DFT results

| crystal | space group | case | method | result |
|---|---|---|---|---|
| (112̄0) trigonal MgHgZnTe₃ surface | P3m1, no. 156 | film thickness 9.0 Å | HSE | calculated band gap 2.19 eV |
| tetragonal BaSrNb₂O₆ | I4/mmm, no. 139 | In_{Nb} center, substituted fraction x = 1/6 | r²SCAN | D(E) averaged from about 0.4 eV below to about 0.4 eV above EF 0.192 states/eV per atom |